monoclinic GaB₃As₃Sb [Cm, No. 8] / r²SCAN / mean bond length between the B site and its 4 nearest neighbours 2.176 Å
monoclinic Cu₂B₂Te₃S [C2, No. 5] / GGA-PBEsol / mean bond length between the B site and its 4 nearest neighbours 2.201 Å
monoclinic B₂Al₂PAs₃ [Cm, No. 8] / r²SCAN / mean bond length between the B site and its 4 nearest neighbours 2.166 Å